With r²SCAN, we obtain for Lu5Zr2TiN8 (P-3m1, no. 164) a bulk modulus of 210 GPa.
With r²SCAN, we obtain for TiTaB2 (I41md, no. 109) a bulk modulus of 260 GPa.
Calculations on Pb3HfSn2O9 (P-3, no. 147) with r2SCAN+rVV10 yield a bulk modulus of 48 GPa.
With r2SCAN+rVV10, we obtain for K2TlSb (Fm-3m) a bulk modulus of 21 GPa.